Simulation summary

When ZrGeSb in #129 (+1% uniaxial strain parallel to [001]) is calculated with HISS, the calculated electronic band gap is 0.00 eV.
When AgRh in #221 is calculated with HSE06 hybrid DFT, the calculated electronic band gap is 0.00 eV.
We ran HSE06 hybrid DFT on Bi5Ti2O12 in #12 and found that its calculated electronic band gap is 0.00 eV.
When AlSc2N3 in #139 is calculated with GAM, the calculated electronic band gap is 0.29 eV.